1. wurtzite Al0.75Sc0.25N with Mg on 8.33% of the cation sites and Zr on 8.33% of the cation sites, stress-free, one quasi-random Al28Sc12Zr4Mg4N48 cell, uniform polarization reversal through the layered hexagonal structure: r²SCAN (remark: not checked against measurements) activation barrier for ferroelectric switching 63.5 meV per formula unit, energy of the switched state relative to the initial state, with the dopant sites unchanged 5.1 meV per formula unit, c-axis spontaneous polarization, half the polarization change on switching 105.3 μC/cm2
2. non-defective Al–O bond near the interface of amorphous Al2O3 on the SnO(001) surface, 0.4 Å into the amorphous Al2O3 from interface 1, total charge 0, reaction: Al-O + H2 → Al-H + H-O: r2SCAN+rVV10 (remark: one path at one site in one model; an end point may not be fully relaxed; may include a change elsewhere in the stack; the products have a lower arrangement; not checked against measurements) ΔE_FS vs. neutral site + H2(g) 0.92 eV
3. amorphous In-Ga-O with In:Ga = 2:1, In atom (bonded to 6 O; 3.71 Å from the defect) at interstitial H (charge -1; as H on metal; nearest metals In at 1.7 Å, Ga at 2.6 Å, In at 2.8 Å, In at 3.0 Å and In at 3.4 Å): HSE06 on r2SCAN geometries (remark: such values missed their lab check, which had only other elements; a learned potential made the glass; usually not the lowest form at this charge; includes a lasting rearrangement of the glass) ¹¹⁵In quadrupolar coupling constant C_Q -172 MHz
4. rhombohedral YOF, palladium dopant on an yttrium site (Pd_Y), using elemental reference phases for the atomic chemical potentials: r2SCAN with HSE06 band edges (remark: not checked against measurements) E_form (E_F at midgap) 9.57 eV, energetically most favorable charge state, Fermi level halfway between VBM and CBM -1 e
5. amorphous Ga-Zn-O with Ga:Zn = 2:1, O atom (bonded to 2 Ga and 1 Zn at 1.82 to 2.20 Å), quenched structure 3, no defects: r²SCAN (remark: such values missed their lab check; a learned potential made the glass) ¹⁷O quadrupole coupling C_Q (eQV_zz/h) 4.43 MHz, EFG asymmetry parameter η 0.84
6. SiFN(CH3)2* → N(CH3)2* + SiF* on Co/Si-terminated CoSi2(110): harmonic transition-state theory on r2SCAN+rVV10//rev-vdW-DF2 (remark: the same calculation in rev-vdW-DF2 missed its lab check on barriers) log10 k_b (s⁻¹ per site, unit coverages) at 300 °C 1.0
7. transition state of the gas-phase ligand exchange NiCl2 + SiH3N(CH3)2 → Ni(N(CH3)2)Cl + SiH3Cl, along the triplet reaction path: ωB97X-D3(BJ) d(Si–Cl) of the forming bond 2.15 angstrom, Mayer bond order of the forming Si-Cl bond 0.86
8. HfZrO4 [Pc], Sb on Hf's site, net spin 1 μB at charge -2 and 0 μB at charge -3, in a metastable form at charge -3: HSE06 (remark: one charge is never the lowest (negative U); the same atoms are lower as another defect; such barriers missed their lab check, and real ones can be far lower) classical barrier for electron capture at charge state -2 (configuration-coordinate diagram) 0.14 eV
9. oxidative addition of Si2H6 at the Ir centre of Ir(Me-amd)(CO) in the gas phase to yield Ir(Me-amd)(SiH3)2(CO), Me-amd: N,N'-dimethylacetamidinate: ωB97X-D3(BJ) Ir Hirshfeld charge (first reactant) 0.06 e, silicon-silicon internuclear separation in the reacting bond of the second reactant 2.33 angstrom, Mayer bond order of the reactive silicon–silicon bond in reactant 2 0.95, reaction-site Si charge in the second reactant from Hirshfeld population analysis 0.2 e
10. (001)Ge/GeO2 structure, Ge atom (bonded to 4 O at 1.72 to 1.74 Å; 3.7 Å from the defect's centre; 3.1 Å into the amorphous GeO2 from the interface) at interstitial H (charge -1; 3.9 Å into the amorphous GeO2 from the interface) in a stack: HSE06 ΔSCF (remark: atoms' shifts narrowly missed their lab check; one small model of the interface; a bond of the stack has broken) E_B(Ge 2p, with defect) − E_B(Ge 2p, same atom without defect) -0.18 eV
11. α-quartz GeO2 [P3121], F on O's site next to Si on Ge's site, charge 0, spin 1/2, about C1 symmetry, nucleus: O with 2 Ge at 1.74 to 1.78 Å, 1.78 Å from the atom with the most spin: HSE06 (remark: this charge is never the stable one) isotropic ¹⁷O hyperfine constant A_iso -61.3 MHz, axial component of the ¹⁷O hyperfine tensor, (A∥ − A_iso)/2 -21.5 MHz, oxygen-17 quadrupole coupling constant (QCC) -6.84 MHz, EFG asymmetry parameter η 0.78, spin-up minus spin-down electron count in the atom's Voronoi cell 0.123 electrons, s contribution to the site's PAW-sphere spin magnetisation 0.008 electrons
12. Al(C2H5)2* + CuI* → Al(C2H5)2I* + Cu* over the Al/Cu-terminated (101) face of theta-CuAl2: harmonic transition-state theory on RPBE//rev-vdW-DF2 lg(k_f/s⁻¹) at 200 °C, site-normalised, unit coverages 9.5, lg(k_f/s⁻¹) at 300 °C, site-normalised, unit coverages 9.9, lg(k_f/s⁻¹) at 400 °C, site-normalised, unit coverages 10.1